DFT results

Within HSE12s, bismuth [No. 139] is found to have an electronic DOS in a window of about ±0.2 eV centered on the Fermi energy of 0.568 states/eV per atom and an average Fermi velocity of 15.65 10⁵ m/s.

Within PET-OMAD-S (machine-learned potential), BaRu2SbP [I4mm] is found to have a frequency of the lowest Γ-point optical mode (negative values denote imaginary frequencies) of 83.93 cm⁻¹.